Calculated properties

barium-doped HfO₂ in the polar Pca2_1 phase, Ba on 3.12% of cation sites with compensating V_O on 1.56% of O sites, (001) film at +1% biaxial strain, one quasi-random Hf31BaO63 cell; DFT-r2SCAN (remark: not checked against measurements); calculated band gap (counting any defect levels) 4.4 eV
amorphous InGaZnO4 of low density (4.75 g/cm³), O atom (bonded to 2 In and 2 Zn; 2.62 Å from the defect) at an O vacancy (charge 0; the missing O was bonded to 2 In and 1 Ga; nearest metals Ga at 1.4 Å, In at 1.7 Å, In at 2.3 Å, Ga at 3.3 Å and Zn at 3.8 Å); DFT-r2SCAN (remark: such values missed their lab check; a learned potential made the glass; the sign means little, as η is near 1); quadrupole coupling C_Q of ¹⁷O 3.00 MHz; field-gradient asymmetry η 0.99
amorphous Al₂O₃ surface with an OH density of 7.2 nm⁻², reaction [C4H12NSi]* + Mo(CO)6 → [C4H12NSi]Mo(CO)5* + CO at a full inhibitor layer of bis(dimethylamino)dimethylsilane (bound by SiMe2(NMe2)2 + H* → SiC4H12N* + C2H7N; 1.8 per nm²), 1.11 nm² cell, gas at 10 Pa; transition-state theory on optB88-vdW//r2SCAN+rVV10 (remark: not checked against measurements; an unconfirmed saddle; one patch of a glass that a learned potential made; the slab has a lower form; with estimated vibrations); log10 of the rate constant of the reaction from the adsorbed state in s⁻¹ (250 °C) -6.6
gas-phase dissociative electron attachment e⁻ + ZnMe(OPh) → Zn(OPh) + CH3⁻; PBE0-D3(BJ)//ωB97X-D3(BJ) (remark: not checked against measurements); thermochemical threshold energy at 0 K 3.22 eV
Si(100)-(2×1), with one OH and one H on each dimer, and every OH on the same side of the row, full inhibitor layer of butanethiol (bound by BuSH + OH* → C4H9S* + H2O), 1.18 nm² cell, 3.4 molecules per nm²; r2SCAN+rVV10 (remark: this layer may not form); diameter of the widest opening once the most weakly held molecule is removed 3.1 Å; fraction of the surface covered by the molecules' van der Waals spheres 0.88; diameter of the widest opening 2.7 Å; mean height of the molecules' top atoms above the surface 4.7 Å
t-phase Hf₀.₅Zr₀.₅O₂ (space group P42/nmc) with 9.38 cation% Ce, stress-free, one quasi-random Zr15Hf14Ce3O64 cell; DFT-r2SCAN; shortest edge of the pseudocubic cell 5.109 Å; middle edge of the pseudocubic cell 5.116 Å; longest edge of the pseudocubic cell 5.237 Å
O vacancy with added NH near the interface of amorphous Al2O3 on bixbyite In2O3(001), 0.1 Å into the amorphous Al2O3 from interface 1; HISS (remark: one site in one model; a nearby site is lower; a lower state of another sort isn't counted; a lower structure may be missing; not checked against measurements); passivation reaction energy (negative if exothermic) exchanging atoms with N2 molecules and H2 molecules (Fermi level at mid-gap of bixbyite In2O3) 1.90 eV; passivation reaction energy (negative if exothermic) from NH3, releasing H2 (Fermi level at mid-gap of bixbyite In2O3) 3.12 eV
dissociation of adsorbed AlHI₂ into adsorbed AlHI and I on Cu(111); r2SCAN+rVV10//rev-vdW-DF2 (remark: the same calculation in rev-vdW-DF2 missed its lab check); activation barrier from the adsorbed reactant 0.06 eV; energy of the transition state relative to the gas-phase reactant -2.69 eV
polar orthorhombic (Pca21) Hf0.5Zr0.5O2 with Ba on 3.12% of the cation sites and compensating vacancies on 1.56% of the O sites, (001) film at 0% biaxial strain, one quasi-random Zr16Hf15BaO63 cell, single domain, axis 1 the long one and 3 along the polarization as counted from fluorite; DFT (LDA) (remark: not checked against measurements); piezoelectric constant d33,f of a clamped film (along its normal) -4.59 pm/V
dissociation of adsorbed CO₂ into adsorbed CO and O on Pt(111); harmonic transition-state theory on RPBE//rev-vdW-DF2; log10 of the backward rate constant in s⁻¹ (300 °C, per site at unit coverages) 4.7; log10 of the reaction probability per collision from the gas (300 °C) -18.5
4H-SiC(0001), with one H on each top Si atom, after adsorbing 12.2 H per nm², removal of one surface atom as SiH3(g), 0.98 nm² cell; HSE06//r2SCAN+rVV10 (remark: not checked against measurements; a rebuilt layer, which a real surface needn't reach; an upper bound; on the hexagonally stacked one of this polytype's two terraces); removal energy (at the easiest site found, with any ligands taken from the surface) 2.98 eV
gaseous GeMe3(OPh), name: trimethyl(phenoxy)germane; PBE0-D3(BJ)//ωB97X-D3(BJ) (remark: not checked against measurements; the ion is at best metastable); adiabatic electron affinity -0.54 eV; anion vertical detachment energy 2.07 eV
clean Ru(0001) surface, surface Ru atom (bonded to 9 Ru, and to F of the adsorbate; level with the adsorbate-free surface's top heavy atom) beside intact adsorbed CF2, coverage 0.99 per nm²; r2SCAN ΔSCF on r2SCAN+rVV10 geometries (remark: its lab check passed, but had no case like this); core-level Ru 3d5/2 binding energy (from the Fermi level, calibrated to one measured line) 279.68 eV; core-level Ru 3d5/2 binding-energy shift (relative to the substrate's own line) -0.31 eV; initial-state part of the Ru 3d5/2 shift (relative to the substrate's own line) -0.23 eV; final-state (screening) part of the Ru 3d5/2 shift (relative to the substrate's own line) -0.08 eV
R3m-phase InGaZnO₄ doped on the Zn site at Lu/(Lu + Zn) = 25 at.% (3.1×10²¹ Lu atoms/cm³), crystal with Ga and Zn in separate layers, periodic array of neutral dopants, at the undoped r2SCAN lattice, no spin-orbit coupling; LAK on r2SCAN geometries (remark: the same calculation in HSE06 missed its lab check); optical effective mass along c (undoped host with as many electrons in rigid bands) 0.960 m_e; optical effective mass perpendicular to c (undoped host with as many electrons in rigid bands) 0.555 m_e
MoBr4 adsorbed on Mo/Si-terminated tetragonal MoSi2(110); RPBE//rev-vdW-DF2 (remark: the same calculation in rev-vdW-DF2 missed its lab check on binding energies); harmonic free energy of adsorption at 10 Pa (200 °C) -1.87 eV; harmonic free energy of adsorption at 10 Pa (300 °C) -1.57 eV; harmonic free energy of adsorption at 10 Pa (400 °C) -1.28 eV
Sc dopant on the Hf site at the 180° (100) domain wall in orthorhombic Pca2_1 HfO₂, with the tetragonal pattern kept and the polar layers in register, charge -1, defect at (0, 0, 0) of the non-polar parent's cell, one defect per 51 Å² of wall; PBEsol on r2SCAN+rVV10 geometries (remark: not checked against measurements; uncorrected for its images' field, which can attract the wall); size of its energy difference between the two domains 0.003 eV